{"formula": "Ta2Si", "sg": "I4/mcm", "xc": "r²SCAN+rVV10", "volume [A^3/atom]": 15.9}
{"formula": "CsAlH4", "sg": "F-43m", "xc": "DFT (r2SCAN)", "volume [A^3/atom]": 21.3}